formula	space group	case	functional	remark	result
TiN(001)/a-SiO₂/TiN(001) stack with 1.7 extra O atoms per nm²	-	added O atom (bonded to 5 Ti at 2.12 to 2.29 Å; in the electrode's outer plane) at O on N's site (in the electrode's outer plane) in a stack	LAK ΔSCF on r²SCAN geometries	atoms' shifts narrowly missed their lab check; one small model of the interface; the oxide's binding energies are probably too high	O 1s XPS peak position in binding energy (E_F = 0, calibrated to one measured peak) 530.74 eV
α-cristobalite SiO₂(101) surface with 4.9 single silanol groups per nm²	-	band of the Si-O stretch of O bonded to Si and Y (the lower in wavenumber of 2 such; one mode per cell) at the reacting site before the step Y-O-H* + HfCl4 → Y-O-HfCl3* + HCl (earlier: YCp3 binds at O-H and loses Cp as CpH, then H2O replaces the grafted group's Cp with OH, releasing CpH (twice)), 1.6 nm² cell	r²SCAN+rVV10	one OH had gained or lost an atom beforehand, which the equation doesn't show; noisy force constants	Cartesian IFC between the bonded atoms in the bond direction 31.8 eV/Å²; proportion of the band due to the named motion 80 %
TaC	Fm-3m	freestanding 0.47-nm-thick (110)-oriented thin film, 3 atomic layers, 300 K, current along [001]	r²SCAN	not checked against measurements; magnetic here, unlike the bulk, perhaps spuriously	ballistic conductance per unit width at E − E_F = -0.2 eV 3.71 G₀/nm; ballistic conductance per unit width at E − E_F = -0.1 eV 3.64 G₀/nm; ballistic conductance per unit width at E − E_F = +0.1 eV 3.49 G₀/nm; ballistic conductance per unit width at E − E_F = +0.2 eV 3.49 G₀/nm
GaSb:Si (F-43m, N_Si = 2.7×10²⁰ cm⁻³, 1.56% of Sb sites)	-	periodic array of neutral dopants, at the undoped r2SCAN+rVV10 lattice, no spin-orbit coupling	TASK on r²SCAN geometries	the same calculation in HSE06 missed its lab check	Moss–Burstein shift from rigid-band doping of the pure host to the same hole concentration 0.322 eV; optical effective mass of the undoped host at the same hole concentration in the rigid-band approximation 0.293 m_0; unscreened free-carrier plasma energy from rigid emptying of the undoped host's valence bands to the same hole concentration 1.14 eV
gas-phase reaction Cu(acac)(PH3) → Cu(acac) + PH3	-	acac: acetylacetonato	a collision-limit estimate on ωB97M-V//PBE0-D3(BJ)	not checked against measurements	log10 of the upper-bound first-order rate constant (s⁻¹) in the high-pressure limit at 200 °C 3.1; log10 of the upper-bound first-order rate constant (s⁻¹) in the high-pressure limit at 300 °C 5.6; log10 of the upper-bound first-order rate constant (s⁻¹) in the high-pressure limit at 400 °C 7.3
face-centered cubic Co	-	Zr substitutional (Zr_Co)	RPBE	this method missed its lab check	isotropic elastic dipole (positive for lattice expansion) 11.8 eV
gaseous HfH(NMe2)2	-	name: bis(dimethylamido)hydridohafnium	binary-encounter-Bethe (BEB) theory on G0W0 levels//ωB97X-D3(BJ)	not checked against measurements	electron-impact TICS at 50 eV 22.8 Å²; electron-impact TICS at 70 eV 23.6 Å²; electron-impact TICS at 100 eV 22.6 Å²; electron-impact TICS at 200 eV 17.7 Å²; electron-impact TICS at 500 eV 10.2 Å²; electron-impact TICS at 1000 eV 6.18 Å²
In-Ga-Zn oxide (amorphous, 2:1:3 metal atomic ratio)	-	O atom (neighbours Zn at 1.98 Å (which has 4 O), In at 2.15 Å (5 O), In at 2.20 Å (5 O), In at 2.27 Å (6 O)), defect-free, quenched sample 5, 1 eV broadening, energy scale calibrated to ZnO's measured peak	LAK with a full core hole on r²SCAN geometries	such values missed their lab check; a learned potential made the glass	oxygen K-edge XAS onset (0.25 Mb cross-section threshold) 531.71 eV; spectral centroid E_c of the oxygen K-edge absorption in the range 528 to 548 eV 538.43 eV; O K-edge XAS peak position (1st of 3 peaks) 533.3 eV; photon energy of O K-edge absorption peak 2 of 3 538.0 eV; energy of the 3rd of 3 absorption maxima at the oxygen K edge 543.5 eV
vacancy of oxygen at the 180-degree domain wall on (010) in polar orthorhombic (Pca21) HfO₂	-	with the tetragonal pattern reversed and the polar layers in register, which is locally Pbca, at -2% biaxial strain across the polar axis, charge +2, defect at (0.25, 0.75, 0.25) of the non-polar parent's cell, 3-fold O site, one defect per 52 Å² of wall, wall moving with oxygen crossing the cation plane	r²SCAN on r²SCAN+rVV10 geometries	not checked against measurements	total barrier to moving the same area of domain wall with no defect present 0.758 eV
oxygen vacancy in amorphous In–Ga–Mg–O (In:Ga:Mg = 1:1:1)	-	mean over 4 sites with 1 In + 2 Ga + 1 Mg around the O site	HSE06	a learned potential made the glass; probably too shallow; leaves out levels buried in the valence band	occupied defect Kohn–Sham eigenvalue relative to the CBM, charge 0 -1.90 eV
orthorhombic (oIII, Pca2_1) ZrO₂ with 3.12% of its oxygen sites left vacant without charge compensation	-	(111) film at +2% biaxial strain, Zr32O62 cell, uniform polarization reversal with oxygen crossing the cation planes, through Pbcm	r²SCAN	not checked against measurements	barrier height for polarization switching 152.4 meV per formula unit; energy of the polarization-reversed state with respect to the starting state, for a fixed dopant arrangement 4.4 meV per formula unit; spontaneous polarization P_s (half the switched charge along c) 70.5 μC/cm²
In-Ga-Zn oxide (amorphous, 1:4:1 metal atomic ratio)	-	Ga atom (bonded to 4 O; 3.18 Å from the defect) at an O vacancy holding one H (charge +1; as H on metal; the missing O was bonded to 1 In and 3 Ga; nearest metals Ga at 1.9 Å, Ga at 2.1 Å, Ga at 2.5 Å, In at 2.5 Å and Ga at 3.2 Å)	r²SCAN	not checked against measurements; a learned potential made the glass; without the cell's charged background, about 0.2 eV higher per unit of positive charge; with the core hole its sign may differ	Ga 1s BE shift (initial state only) vs. mean Ga BE of the defect-free film -0.01 eV; initial-state gallium 1s core-electron binding energy minus that of the same atom without the defect 0.10 eV
CHCCHC adsorbed on Ir(100)	-	-	optB88-vdW//rev-vdW-DF2	the same calculation in rev-vdW-DF2 missed its lab check	energy of formation from CH₄(g) and H₂(g) 3.71 eV
the reaction Co(CH2CHCH2)(CO)3* → Co(CH2CHCH2)(CO)2* + CO* on Co/Si-terminated CoSi(100) precovered with 2.6 N(CH3)2 per nm²	-	1.56 nm² cell	RPBE//rev-vdW-DF2	an adsorbed state may be short-lived; the reactant is unbound in this method, so this means little	activation energy from the adsorbed reactant 0.12 eV
O on N's site with added H near the interface of Al2O3 on GaN(0001)	-	4.1 Å into the GaN from interface 1, the Ga face, (0001), of GaN against Al2O3	TASK	one site in one model; one charge is only metastable; the passivant doesn't stay bonded at the defect; its depth differs with its charge; the same calculation in HSE06 missed its lab check	(+2/+1) charge transition level above the VBM of GaN 3.62 eV
RuO₂	P4₂/mnm	cleavage along the (100) plane, rutile-type structure, cut between atomic planes 0.50 Å apart, with O outermost on both sides	RPBE on rescaled r²SCAN geometries	not checked against measurements	ideal work of separation to form two surfaces relaxed with (1×1) periodicity 2.09 J m-2